Q: What does TASK give for the Mg_Ga substitutional defect near the Si<sub>3</sub>N<sub>4</sub>/GaN interface, polar-face model (distance from interface 1 5.9 Å, within GaN, (0001) Ga-face in contact with Si<sub>3</sub>N<sub>4</sub>) (remark: one site in one model; shallow levels aren't counted)?
A: The stable charge state q for E<sub>F</sub> anywhere in the GaN band gap is -1 e.